Calculated properties

r2SCAN+rVV10 run on La(001) on TiC(001) (rock salt structure) finished: ideal work of separation = 2.22 J/m2, work of adhesion (limited to the metal's work of cohesion) = 1.68 J/m2, wetting angle θ = 0 degrees, interface spacing = 2.42 Å